DFT results

Formula & Space group & Case & Method & Remark & Result \\
\hline
orthorhombic TiBaO3 & Amm2 & (001) in-plane biaxial strain of +2% & MACE-MPA-0 (machine-learned potential) & - & energy relative to the unstrained cell 9.538 meV/atom; mean in-plane stress, positive in tension 5.410 GPa \\
rhombohedral ordered Ga0.75Al0.25Sb & R3m & -2% uniaxial strain parallel to [0001] & r2SCAN+D3(BJ) & - & energy relative to the unstrained cell 3.790 meV/atom; uniaxial stress, positive in tension -2.066 GPa \\
tetragonal ZnPdTi2 & P4/mmm & (001) in-plane biaxial strain of +2% & PBE & doubtful & energy relative to the unstrained cell 2.545 meV/atom \\
ε-FeSi & P2_13 & (111) in-plane biaxial strain of -1% & r2SCAN & - & energy relative to the unstrained cell 3.815 meV/atom; mean in-plane stress, positive in tension -5.692 GPa \\
trigonal ZnCdSSe & P3m1 & under biaxial strain of +1% in the (0001) plane, other dimensions fixed & PBE & - & energy relative to the unstrained cell 1.476 meV/atom; mean in-plane stress, positive in tension 1.187 GPa \\
monoclinic Pb3SSe2 & C2/m & (001) in-plane biaxial strain of +3.6% & LDA & - & energy relative to the unstrained cell 17.21 meV/atom; mean in-plane stress, positive in tension 2.830 GPa \\
Sc2ZnO4 spinel & - & under biaxial strain of +2% in the (001) plane, other dimensions fixed & PET-OMAD-S (machine-learned potential) & - & energy relative to the unstrained cell 9.873 meV/atom; mean in-plane stress, positive in tension 6.451 GPa \\
cubic K2SiF6 & Fm-3m & +0.8% uniaxial strain parallel to [001] & PBE & - & energy relative to the unstrained cell -0.007 meV/atom; uniaxial stress, positive in tension 0.189 GPa \\
InGaAl4As6 & C222 & -1.2% biaxial strain in the (001) plane & PET-MAD-S 1.6+D3(BJ) (machine-learned potential) & - & energy relative to the unstrained cell 2.145 meV/atom; mean in-plane stress, positive in tension -1.231 GPa \\
CuAu-ordered GaP0.5As0.5 & P-4m2 & +1% uniaxial strain parallel to [001] & PBE & - & energy relative to the unstrained cell 0.546 meV/atom; uniaxial stress, positive in tension 0.832 GPa \\
orthorhombic ordered Ga0.25Al0.75As & Amm2 & under biaxial strain of +2.4% in the (100) plane, other dimensions fixed & GFN1-xTB (tight binding) & - & energy relative to the unstrained cell 11.19 meV/atom; mean in-plane stress, positive in tension 3.152 GPa \\
Zn7S2Se5 & R3m & +1.5% uniaxial strain along [0001] & LDA & - & energy relative to the unstrained cell 1.670 meV/atom; uniaxial stress, positive in tension 1.706 GPa \\
LiC & Immm & -0.75% biaxial strain in the (100) plane & PET-OMAD-S (machine-learned potential) & - & energy relative to the unstrained cell 0.612 meV/atom; mean in-plane stress, positive in tension -1.133 GPa \\
orthorhombic AlOCl & Pmmn & -1% uniaxial strain parallel to [100] & r2SCAN+rVV10 & - & energy relative to the unstrained cell 1.045 meV/atom; uniaxial stress, positive in tension -2.090 GPa \\
cubic Pt7Cu & Fm-3m & +0.5% uniaxial strain parallel to [110] & PET-OMAD-S (machine-learned potential) & - & energy relative to the unstrained cell 0.227 meV/atom; uniaxial stress, positive in tension 0.947 GPa \\
hexagonal ordered Ge1.5Si1.5N4 & P-6 & under uniaxial strain of -3% in the [11-20] direction, other dimensions fixed & PBEsol & - & energy relative to the unstrained cell 11.09 meV/atom; uniaxial stress, positive in tension -10.26 GPa \\
Sn3CaO4 & - & two-dimensional crystal, +2% in-plane biaxial strain & PET-MAD-S 1.6+D3(BJ) (machine-learned potential) & - & energy relative to the unstrained cell 5.617 meV/atom; mean in-plane stress, positive in tension 1.163 N/m \\
SrCaZrTiO6 & P-42c & -1% uniaxial strain along [001] & PET-OMAD-S (machine-learned potential) & - & energy relative to the unstrained cell 1.212 meV/atom; uniaxial stress, positive in tension -3.171 GPa \\
monoclinic WGeSiO6 & P2 & under biaxial strain of +1.6% in the (010) plane, other dimensions fixed & rev-vdW-DF2 & - & energy relative to the unstrained cell 2.202 meV/atom; mean in-plane stress, positive in tension 1.557 GPa \\
Al2NP & R3m & -1.2% biaxial strain in the (0001) plane & LDA & - & energy relative to the unstrained cell 3.209 meV/atom; mean in-plane stress, positive in tension -2.833 GPa \\
orthorhombic Ti2SrBaO6 & Amm2 & (001) in-plane biaxial strain of -2.4% & PBEsol & - & energy relative to the unstrained cell 17.12 meV/atom; mean in-plane stress, positive in tension -9.708 GPa \\
orthorhombic Ta2O5 & Cmmm & under uniaxial strain of +3% in the [100] direction, other dimensions fixed & PET-OMAD-S (machine-learned potential) & - & energy relative to the unstrained cell 12.91 meV/atom; uniaxial stress, positive in tension 9.735 GPa \\
trigonal Al2GaInN4 & P3m1 & (0001) in-plane biaxial strain of -2% & PET-OMat-S+D3(BJ) (machine-learned potential) & - & energy relative to the unstrained cell 11.69 meV/atom; mean in-plane stress, positive in tension -8.165 GPa \\
Ru & - & (0001) in-plane biaxial strain of -1% & GFN1-xTB (tight binding) & - & energy relative to the unstrained cell 4.506 meV/atom; mean in-plane stress, positive in tension -5.230 GPa \\
trigonal PtS2 & P-3m1 & +1.6% uniaxial strain parallel to [1-100] & GFN1-xTB (tight binding) & - & energy relative to the unstrained cell -192.5 meV/atom; uniaxial stress, positive in tension -2.789 GPa \\
Co2HfSi2 & I4/mmm & -4.5% biaxial strain in the (001) plane, other dimensions held & MACE-MPA-0 (machine-learned potential) & - & energy relative to the unstrained cell 76.12 meV/atom; mean in-plane stress, positive in tension -21.55 GPa \\
zinc-blende ZnS & F-43m & under uniaxial strain of +2% in the [111] direction, other dimensions fixed & PBEsol & - & energy relative to the unstrained cell 3.074 meV/atom; uniaxial stress, positive in tension 2.794 GPa \\
Ge5Si & P-3m1 & -3% biaxial strain in the (0001) plane, other dimensions held & GFN1-xTB (tight binding) & - & energy relative to the unstrained cell 24.65 meV/atom; mean in-plane stress, positive in tension -5.915 GPa \\
orthorhombic CdYCsSe3 & Cmcm & shear strain of +1.2% between the [010] and [001] directions & MACE-MPA-0+D3(BJ) (machine-learned potential) & - & energy relative to the unstrained cell 0.176 meV/atom; shear stress 0.153 GPa \\
zinc-blende HgSe & F-43m & +4.5% biaxial strain in the (001) plane & PBE+D3 & - & energy relative to the unstrained cell 9.371 meV/atom; mean in-plane stress, positive in tension 1.124 GPa \\
orthorhombic ZnNiMg & Imma & -2.25% uniaxial strain parallel to [100] & SevenNet-l3i5 (machine-learned potential) & - & energy relative to the unstrained cell 2.399 meV/atom; uniaxial stress, positive in tension -2.371 GPa \\
tetragonal ZrHfSi2O8 & I-4m2 & (110) in-plane biaxial strain of -4.5% & PBEsol & doubtful & energy relative to the unstrained cell 49.13 meV/atom \\